Simulation summary

| Crystal | System | Theory | Remark | Shift of the electron barrier (positive if the effective work function rises) [eV] |
|---|---|---|---|---|
| oxygen vacancy in a stack of (010)-oriented monoclinic HfO₂ between two TiN(001) electrodes | distance to the outermost electrode plane 4.4 Å, interface 2, in HfO₂ (monoclinic), coordination 4 Hf, sheet density 9.4×10¹³ cm⁻² | HSE06 | one site in one model; only its sign was checked against measurements | 0.00 |
| O vacancy in a TiN(111)/orthorhombic Hf₀.₅Zr₀.₅O₂/TiN(111) stack with 5.6 extra O atoms per nm² | 1.5 Å from the outermost electrode layer at interface 1, site with 2 Hf + 3 Ti nearest neighbours, areal density 6.3×10¹³ cm⁻² | HSE06 | one site in one model; the defect moves or rebonds away from this site; run without spin; only its sign was checked against measurements | 0.17 |